DFT results

- hydrogen-covered silicon (001)-2×1 surface with its in-plane lattice parameter changed by −3.0%, reaction H* + H* → H2(g) (recombinative desorption) at neighbouring atoms of two dimers in one row (Si-H and Si-H), 2.22 nm² supercell: ωB97M-V//r2SCAN+rVV10 (remark: r2SCAN+rVV10 missed its lab check on barriers) activation barrier 2.81 eV, reverse barrier (from the adsorbed products) 0.10 eV, overall barrier (largest rise from any state to a later one, desorption included) 2.81 eV
- (101)-oriented α-cristobalite SiO2 with 4.9 single surface silanol groups per square nanometer, etch step (*CH2)(*O)2SiF + HF(g) + H2O(g) → (*CH2)(*O)SiF2 + *OH + H2O(g) (HF breaking the Si-O back bond, with H2O as the proton's relay; CH2 in place of one of the site's O neighbours), cell area 1.63 nm²: HSE06-D3(BJ)//r2SCAN+rVV10 with a ωB97M-V cluster correction (remark: r2SCAN+rVV10 missed its lab check on barriers) activation barrier (from the adsorbed state) 1.46 eV, transition-state energy (relative to the separated reactants) 0.25 eV, reverse barrier (from the adsorbed products) 0.52 eV